| compound | system | theory | remark | result |
|---|---|---|---|---|
| bond-breaking step that turns adsorbed Al(C₂H₅)₃F into adsorbed Al(C₂H₅)₃ plus fluorine adatom on Al/Rh-terminated RhAl(110) | - | harmonic transition-state theory on RPBE//rev-vdW-DF2 | a bond is so stretched that an adsorbate may be little more than its pieces | log10 of the forward rate constant in s⁻¹ at 200 °C 8.8; log10 of the forward rate constant in s⁻¹ at 300 °C 9.5; log10 of the forward rate constant in s⁻¹ at 400 °C 10.0 |
| a-InGaZnO₄ obtained at a quenching rate of 270 K ps⁻¹ | nearest metal to an H on metal at an O vacancy holding two H (charge 0) | HSE06 on r²SCAN geometries | such values missed their lab check; a learned potential made the glass; some sites include a lasting rearrangement of the glass | largest magnitude of the ⁷¹Ga quadrupole coupling constant C_Q over 8 sites where the metal is Ga 41.8 MHz; std. dev. (1σ) of abs(C_Q) for ⁷¹Ga over 8 sites where the atom is Ga 11.8 MHz |